amorphous In-Ga-Zn-O (In:Ga:Zn = 2:3:1), O atom (bonded to 1 In and 2 Ga; 2.88 Å from the defect) at an O vacancy (charge 0; the missing O was bonded to 2 Ga and 1 Zn; nearest metals Ga at 1.6 Å, Ga at 1.7 Å, Zn at 2.7 Å, Ga at 3.4 Å and Zn at 3.5 Å) by r²SCAN (remark: such values missed their lab check; a learned potential made the glass) → C_Q (e²qQ/h) of ¹⁷O 3.60 MHz, electric-field-gradient (EFG) asymmetry η 0.28
amorphous Ga-Zn oxide (Ga:Zn = 2:1), O atom (bonded to 3 Ga; 2.47 Å from the defect) at an O vacancy (charge 0; the missing O was bonded to 2 Ga and 2 Zn; nearest metals Zn at 1.6 Å, Zn at 1.6 Å, Ga at 1.9 Å, Ga at 2.5 Å and Ga at 3.5 Å) by r²SCAN (remark: such values missed their lab check; a learned potential made the glass) → C_Q (e²qQ/h) of ¹⁷O 4.25 MHz, electric-field-gradient (EFG) asymmetry η 0.28
amorphous In-Ga-Zn-O (In:Ga:Zn = 1:3:2), O atom (bonded to 1 Ga and 2 Zn; 3.98 Å from the defect) at an O vacancy holding one H (charge -1; as H on metal; the missing O was bonded to 2 Ga and 1 Zn; nearest metals Ga at 1.5 Å, Ga at 1.6 Å, Zn at 2.0 Å, Ga at 3.5 Å and Zn at 3.5 Å) by r²SCAN (remark: such values missed their lab check; a learned potential made the glass; metals trap two of the electrons, and in HSE06 such forms are almost never as stable as charge +1) → C_Q (e²qQ/h) of ¹⁷O -3.22 MHz, electric-field-gradient (EFG) asymmetry η 0.57
amorphous Ga2O3, O atom (bonded to 3 Ga at 1.78 to 1.96 Å), defect-free, quenched sample 5 by HSE06 on r2SCAN geometries (remark: such values missed their lab check; a learned potential made the glass) → C_Q (e²qQ/h) of ¹⁷O 5.02 MHz